First-principles data

Within HSE06 hybrid DFT, the (C_P–P_In) defect complex in In1 P1 (charge 0, spin 1/2, about Cs symmetry, nucleus: P with 1 P at 2.37 Å and 3 In at 2.60 to 2.67 Å, 3.8 Å from the atom with the most spin, mean of 2 alike) (remark: the isotropic part lacks core polarization) is found to have an isotropic component of the phosphorus-31 hyperfine tensor of 181 MHz and an anisotropic part of the ³¹P hyperfine tensor, (A∥ − a_iso)/2 of 20.8 MHz.
Within r2SCAN+rVV10, a capacitor at V = 0 (film: wurtzite Ga₀.₆₇Sc₀.₃₃N (0001), both electrodes: IrAl (001) with Ir termination) (8 cation layers thick, ordered alloy with zigzag minority-cation chains, CsCl-type IrAl strained to match the film, abrupt interfaces, single domain) (remark: not checked against measurements) is found to have a second in-plane principal strain ε2 of the electrode lattice-matched to the film (tension positive) of -4.3 % and a major principal strain imposed on the electrode to fit the film (positive in tension) of -0.5 %.
HNMe2 adsorbed on GaN(0001), with three Cl for every four top Ga atoms (coverage 0.95 × 10¹⁴ cm⁻², molecular state) was studied in r2SCAN+rVV10 (remark: the slab has an unscreened polarization field), where its net QTAIM charge of the adsorbate equals 0.02 e and its ΔE_vac on adsorption equals -0.27 eV.
Within r2SCAN meta-GGA, tetragonal WSi₂(110)/TiN(111) CSL heterointerface (Ti-terminated TiN) with interstitial B (solute coverage 1 atom per 0.71 nm², 4:9 coincidence cell, 0.2° rotation, TiN strained 1.2% and 0.4%) (remark: not checked against measurements; an idealized interface, with no sites tried inside the TiN; the conductor would break within itself first) is found to have a fracture-surface segregation energy of an interstitial solute relative to bulk WSi₂, solute on the WSi₂ side (negative if bound) of -2.46 eV.
the aqueous cleavage of the Si-O bond of Si(OH)3-OAl(OH)2(H2O) (a cluster model of a silicate of Al) by HF2⁻ (3 further explicit waters, etchant at 1 mol/L, associative path) was studied in LC-ωPBE-D3(BJ)/SMD//B3LYP-D4 (remark: this method missed its lab check; the change with temperature is unreliable; the metal has fewer neighbors than in many solids, so may react far more easily than its film; the metal may hold too few waters; forms with a further bridge, which can be much lower, were left out), where its decadic logarithm of the Eyring–Polanyi rate per bond in s⁻¹ at 80 °C with etchant at 1 mol dm⁻³ equals 4.1.
pyridine adsorbed on Ge(100)-(2×1), with one SH and one H on each dimer, and every SH on the same side of the row (coverage 0.78 × 10¹⁴ cm⁻², molecular state) was studied in HSE06-D3//r2SCAN+rVV10 (remark: not checked against measurements; at best metastable, as a reacted form is lower in r2SCAN+rVV10), where its adsorption energy, defined as E(adsorbate/surface) − E(surface) − E(free adsorbate) equals -0.67 eV.
Within a collision-limit estimate on CCSD(T)//PBE0-D3(BJ), the gas-phase reaction Ga(Me-amd) → Ga + Me-amd (Me-amd: N,N'-dimethylacetamidinato) (remark: not checked against measurements; the program warned about an electronic state) is found to have a common logarithm of an upper bound on the high-pressure-limit rate constant in s⁻¹ at 200 °C of -22.6, a common logarithm of an upper bound on the high-pressure-limit rate constant in s⁻¹ at 300 °C of -15.7 and a common logarithm of an upper bound on the high-pressure-limit rate constant in s⁻¹ at 400 °C of -10.9.
Within PBEsol on r2SCAN+rVV10 geometries, a shorted capacitor of polar (Pca21) HfO2 (001) between W(110) electrodes (8 cation planes thick, bcc W strained to fit the film, abrupt single-domain model, polarization counted from cubic fluorite, with 1 O added for each outermost cation at its top interface) (remark: not checked against measurements; such voltages were far off in lab checks, mostly with the wrong sign) is found to have a Vbi at D = 0 (top electron barrier minus bottom) of -0.09 V.
The point defect Li_Ce in ceria (CeO₂) (chemical potentials referenced to the elemental phases) was studied in HSE06 hybrid DFT (remark: a hybrid suits this metal reservoir poorly; not checked against measurements), where its formation energy ΔEf with the Fermi level at the center of the bandgap equals 10.72 eV, its stable charge state q at midgap EF equals -3 e, its defect formation energy at the valence band maximum (q = +3) equals 8.11 eV, its defect formation energy at the valence band maximum (q = +1) equals 9.83 eV, its defect formation energy at the valence band maximum (q = 0) equals 10.90 eV and its defect formation energy at the valence band maximum (q = -3) equals 16.17 eV.
Within r2SCAN meta-GGA, an O atom (bonded to 3 Ga; 2.69 Å from the defect) at interstitial H (charge -1; as a hydroxyl; nearest metals Ga at 2.2 Å, Ga at 2.3 Å, Ga at 2.3 Å, Ga at 2.6 Å and Ga at 2.7 Å) in a-In-Ga-O (cation ratio In:Ga = 1:5) (remark: such values missed their lab check; a learned potential made the glass; metals trap two of the electrons, and in HSE06 such forms are almost never as stable as charge +1; includes a lasting rearrangement of the glass) is found to have a ¹⁷O quadrupole coupling constant (C_Q) of 5.92 MHz and a quadrupolar asymmetry parameter ηQ of 0.30.
hydrogen interstitial defect in a-In-Si-O, In/Si = 14/1 was studied in DD-PBE0 (remark: a learned potential made the glass; the activation energy is too high, to judge by measurements on In-Ga-Zn oxides), where its inter-sample standard deviation of the long-range activation barrier for migration from the deepest site, charge state +1 equals 0.12 eV.
The mean spectrum of 8 random O atoms in a-In-Zn-O (cation ratio In:Zn = 1:2) (defect-free, melt-quenched sample 2, broadened by 1 eV, energy scale aligned to the experimental peak of ZnO) was studied in r2SCAN with a full core hole (remark: not checked against measurements; a learned potential made the glass), where its oxygen K-edge photoabsorption cross section at peak 1 of 2 equals 0.93 Mb and its σ_peak (O K-edge, 2nd of 2 peaks) equals 0.76 Mb.
Within PBEsol on r2SCAN geometries, the recoil ejection of Si from the surface of dimerized Si(100) (2×1) with a single Cl chemisorbed on every dimer atom (outward kick perpendicular to the surface on the Si atom (4 Si-Si surface bonds, 3.15 Å below the top atom), 1.18 nm² supercell at 0 K) (remark: the same calculation in r2SCAN missed its lab check on differences between elements' cohesive energies) is found to have an energy cost of removing a neutral silicon atom with all atomic positions fixed of 8.99 eV.
Within HSE06 hybrid DFT, the point defect Mnᵢ in zinc-blende Si₀.₅Ge₀.₅ (an ordered alloy, charge 0, spin 3/2, about C3v symmetry, nucleus: Si with 4 Ge at 2.38 to 2.40 Å, 4.64 Å from the atom with the most spin, mean of 3 alike) (remark: the ground state is unsure; the isotropic part lacks core polarization) is found to have an isotropic ²⁹Si hyperfine parameter A_iso of -3.50 MHz and an anisotropic part b of the silicon-29 hyperfine interaction (where A∥ = a + 2b) of -0.41 MHz.
Within r2SCAN-D4//ωB97X-D3(BJ), the protonolysis reaction SiHF₂CH₃(g) + HF(g) → SiHF₃(g) + CH₄(g) is found to have an enthalpy of reaction at 298 K of -149.6 kJ/mol.
Within r2SCAN ΔSCF on r2SCAN+rVV10 geometries, an O atom (in a molecule with no bond to the surface; bonded to C and Hf) of intact adsorbed Hf(MeCp)2Me(OMe) on amorphous SiO₂ with a surface Si-CH₃ density of 4.1 nm⁻² (surface concentration Γ = 0.69 nm⁻²) (remark: its lab check passed, but had no case like this; one small patch, and a learned potential made the glass) is found to have a relaxation contribution to the O 1s chemical shift with respect to the substrate peak of -0.72 eV.
Within RPBE//r2SCAN+rVV10, the reaction Co* + HfCl4(g) → [1 Hf in Co's place, with 2 Cl adsorbed]* + CoCl2(g) at a top Co atom (originally bonded to 5 O) on bare CoO(100) (1.42 nm² cell) (remark: not checked against measurements) is found to have a ΔE_conv of -0.97 eV.
Within r2SCAN+rVV10, Zr(NEtMe)4 adsorbed on bare wurtzite ZnO(10-10) (coverage 0.54 × 10¹⁴ cm⁻², molecular state) is found to have a net QTAIM charge of the adsorbate of 0.22 e and a ΔE_vac on adsorption of -0.87 eV.
Within r2SCAN on HSE06 geometries, Ag on Si's site in 3C-SiC (F-43m) (3C polytype, charge +1, spin 1, about C3v symmetry, nucleus: Si with 4 C at 1.87 to 1.89 Å, 3.76 Å from the atom with the most spin, mean of 3 alike) (remark: the isotropic part lacks core polarization) is found to have an isotropic ²⁹Si hyperfine parameter A_iso of -2.76 MHz and an anisotropic part b of the silicon-29 hyperfine interaction (where A∥ = a + 2b) of -0.30 MHz.
An N atom (bonded to 2 C) of gaseous methyl isocyanide (CNMe) (single molecule in vacuum) was studied in all-electron r2SCAN ΔSCF on r2SCAN+rVV10 geometries, where its N 1s core-level shift with respect to N bound to 3 H atoms in gaseous NH₃ equals 1.14 eV.
Within r2SCAN ΔSCF on r2SCAN+rVV10 geometries, an O atom (bonded to C and Si; accepting an H bond from O) of intact adsorbed SiPh(OMe)3 on amorphous Al2O3 with 7.2 OH per nm² (coverage 0.45 per nm²) (remark: not checked against measurements; one small patch, and a learned potential made the glass; the surface is metastable, as it has a lower form) is found to have a core-level O 1s binding-energy shift (relative to O bonded to C and Si in gaseous SiPh(OMe)3) of 0.42 eV, an initial-state part of the O 1s shift (relative to O bonded to C and Si in gaseous SiPh(OMe)3) of 1.32 eV and a final-state (screening) part of the O 1s shift (relative to O bonded to C and Si in gaseous SiPh(OMe)3) of -0.90 eV.
Within transition-state theory on PBEsol with r2SCAN+rVV10's prefactor, a single hafnium adatom at a close-packed step of Ir(100) (remark: the same calculation in r2SCAN+rVV10 missed its lab check on barriers) is found to have a terrace site-to-site jump frequency per path at 25 °C of 6.2e-09 s⁻¹, a terrace site-to-site jump frequency per path at 100 °C of 8.3e-05 s⁻¹, a terrace site-to-site jump frequency per path at 250 °C of 4.2 s⁻¹ and a terrace site-to-site jump frequency per path at 400 °C of 1700 s⁻¹.
Within HSE06 hybrid DFT, a C dangling bond (backed by three Si) with added O near the interface of SiO2 on the polar faces of 4H-SiC (0.9 Å into the 4H-SiC from interface 2, the C face, (000-1), of 4H-SiC against SiO2) (remark: one site in one model; a lower structure may be missing; the passivant also bonds to other atoms; this method missed its lab check) is found to have a 0/-1 trap level above the valence band edge of 4H-SiC of 1.87 eV.
The point defect Sb_Se in ordered Mg₀.₁₂₅Zn₀.₈₇₅Se (F4̄3m) (ordered-alloy host, Wyckoff position 16e, coordinated by 4 Zn atoms (mean bond length 2.47 Å)) was studied in HSE06 hybrid DFT (remark: a charge may not be stable; the host's gap may be too narrow; not checked against measurements), where its E(+2/+1) - E_VBM equals 0.15 eV and its E_CBM - E(+2/+1) equals 2.34 eV.
Within r2SCAN+rVV10, the reaction Si-N + HCl → Si-Cl + H-N of one molecule with one Si-N bond in a-Si₄O₅N₂ (one representative scissile bond of 1.73 Å making angles of 123° and 125° at N, first shells: 2 O and 2 N around the attacked Si, 3 Si around the leaving N) (remark: not checked against measurements; a learned potential made the glass) is found to have an energy of the unreacted molecule adjacent to the bond vs. the isolated molecule and guest-free glass of 0.39 eV.
Within r2SCAN on HSE06 geometries, the point defect Rh_Si in β-Si₃N₄ (charge -2, spin 3/2, about Cs symmetry, nucleus: N with 3 Si at 1.70 to 1.75 Å, 4.53 Å from the atom with the most spin, mean of 2 alike) is found to have a quadrupolar coupling constant CQ for nitrogen-14 of -1.98 MHz and a spin density integrated over the atom's Voronoi cell of 0.008 electrons.
zinc diffusion along the coincidence-site-lattice interface between copper (111) and nitrogen-terminated TiN(111) (surface cell ratio 4:3, misorientation 30°, ε1 = -2.4% and ε2 = -2.4% in TiN) was studied in GGA-PBEsol (remark: the same calculation in r2SCAN missed its lab check; an idealized interface), where its Em of the substitutional Zn–Cu vacancy pair along [1̄01] equals 0.64 eV and its Em of the substitutional Zn–Cu vacancy pair along [12̄1] equals 0.64 eV.
Within r2SCAN+rVV10, tetragonal (P42/nmc) HfO2 with Ag on 6.25% of the cation sites and compensating vacancies on 4.69% of the O sites (stress-free, one quasi-random Hf30Ag2O61 cell) (remark: this method missed its lab check; the tetragonal cell is distorted, and is tetragonal only on average) is found to have an energy relative to the polar orthorhombic Pca2_1 phase of -17.3 meV per formula unit.
Al1 Cu1 (C2/m) (0.2 at.% Al-rich, unit cell with β = 125°) was studied in r2SCAN + transition-state theory with r2SCAN vibrations (remark: this method missed its lab check on diffusion in compounds; leaves out a mechanism that could be faster; a lower path may exist), where its frequency factor D0 for net transport of aluminum along c, as distinct from tracer diffusion equals 0.08 cm²/s and its activation volume for net-transport (non-tracer) diffusion of Al along the c axis equals -0.33 atomic volumes.
Within transition-state theory on RPBE with PBEsol's prefactor, one adsorbed hafnium atom at a step with a triangular microfacet (B type) on the (111) surface of platinum (remark: the same calculation in r2SCAN+rVV10 missed its lab check on barriers; a lower route may have been missed; the adatom is metastable, as it's lower once it enters or rearranges the surface; the program warned about an electronic state) is found to have a single-path rate of adatom descent at the step via the hopping mechanism at 25 °C of 0.88 s⁻¹, a single-path rate of adatom descent at the step via the hopping mechanism at 100 °C of 260 s⁻¹, a single-path rate of adatom descent at the step via the hopping mechanism at 250 °C of 170000 s⁻¹ and a single-path rate of adatom descent at the step via the hopping mechanism at 400 °C of 6.3e+06 s⁻¹.
heavily magnesium-doped SiGe (F-43m, 1.5×10²¹ dopant atoms/cm³ on 6.25% of the germanium sites) (ordered alloy, periodic dopants in charge state q = 0, undoped lattice parameters from r2SCAN, w/o SOC) was studied in r2SCAN meta-GGA (remark: the same calculation in HSE06 missed its lab check), where its rigid-band optical mass of the undoped host at the same hole density equals 0.390 m_0 and its unscreened plasma frequency ħω_p (rigid-band model of the undoped host, same hole density) equals 3.22 eV.
An In atom (bonded to 5 O; 3.10 Å from the defect) at an O vacancy with one H 4.0 Å away (charge -1; as H on metal; the missing O was bonded to 4 In; the metals nearest to the vacant site are In at 1.7 Å, In at 1.9 Å, In at 2.0 Å, Zn at 3.7 Å and Ga at 3.8 Å) in amorphous In-Ga-Zn oxide (In:Ga:Zn = 4:1:1) was studied in r2SCAN meta-GGA (remark: not checked against measurements; a learned potential made the glass; metals trap two of the electrons, and in HSE06 such forms are almost never as stable as charge +1; without the cell's charged background, about 0.2 eV higher per unit of positive charge; with the core hole its sign may differ), where its initial-state ΔBE(In 1s) vs. the In mean in the defect-free film equals 0.24 eV and its defect-induced initial-state shift in the In 1s binding energy of the same atom equals -0.02 eV.